| Crystal | Symmetry | Case | Functional | Remark | Surface energy [J/m2] | measured |
|---|---|---|---|---|---|---|
| anti-CdCl2-type Cs2O | R-3m | (11-20) surface, 6.2 Å film | SCAN | doubtful: it includes the strain energy of another functional's geometry | 0.26 | - |
| Ti2Ag | #139 | (110) face, 4.0 Å thin film | GGA-PBE | doubtful: it includes the strain energy of another functional's geometry | 1.68 | - |
| Mg5In | #189 | (10-10) face, 19.2 Å thin film | GGA-PBEsol | - | 0.79 | - |
| CsRbClI | #160 | (11-20) face, 10.2 Å thin film | MACE-MPA-0+D3(BJ) (machine-learned potential) | - | 0.30 | - |
| PtPdZn2 | #47 | (110) face, 6.6 Å thin film | GGA-PBEsol | - | 1.51 | - |
| CoCuSi4 | #166 | (11-20) face, 5.8 Å thin film | GGA-PBE | - | 1.23 | - |
| TaNb3AsP3 | #8 | (010) face, 5.0 Å thin film | GGA-PBE | - | 2.52 | - |
| CuBiOTe | #129 | (100) face, 6.0 Å thin film | GGA-PBEsol | - | 0.48 | - |
| CoNiAl5 | #8 | (010) face, 7.0 Å thin film | GGA-PBE | doubtful: it includes the strain energy of another functional's geometry | 1.25 | - |
| Cu2Zn | #63 | (001) face, 7.4 Å thin film | GGA-PBEsol | - | 1.59 | - |
| YFe2Si2 | #139 | (100) face, 7.8 Å thin film | GGA-PBE | doubtful: it includes the strain energy of another functional's geometry | 2.35 | - |
| B3 AlSb | - | (110) face, 4.4 Å thin film | LDA | - | 0.62 | - |
| WMoN | #10 | (110) face, 4.9 Å thin film | MACE-MPA-0 (machine-learned potential) | - | 1.59 | - |
| Cu3Au-type PdCu3 | - | (111) face, 6.4 Å thin film | GGA-PBE | - | 1.32 | - |
| GeSe2 | #122 | (110) face, 8.6 Å thin film | PET-OMat-S (machine-learned potential) | - | 0.39 | - |
| rock-salt MgO | - | (001) face, 4.2 Å thin film | PET-OMat-S (machine-learned potential) | - | 0.89 | surface energy 1.2 J/m² (rock-salt, (001) face) |
| HfThSi2O8 | #119 | (100) face, 3.4 Å thin film | r²SCAN+rVV10 | - | 1.17 | - |
| PdSn | Pnma | (010) surface, 6.0 Å film | PET-MAD-S 1.6 (machine-learned potential) | - | 1.09 | - |
| rock-salt SrTe | Fm-3m | (110) surface, 11.7 Å film | PW91 | doubtful: it includes the strain energy of another functional's geometry | 0.58 | - |
| Mg5Zn2O7 | C2/m | (100) surface, 9.4 Å film | GGA-PBEsol | - | 1.34 | - |
| VTaNbC3 | #44 | (010) face, 4.4 Å thin film | GGA-PBEsol | - | 1.78 | - |
| wurtzite InSb | P63mc | (11-20) surface, 4.5 Å film | GGA-PBE | doubtful: it includes the strain energy of another functional's geometry | 0.26 | - |
| TaSnS2 | #194 | (11-20) face, 6.6 Å thin film | GGA-PBEsol | - | 1.20 | - |
| Al2BN3 | Cmc21 | (100) surface, 13.4 Å film | MACE-MPA-0 (machine-learned potential) | - | 2.37 | - |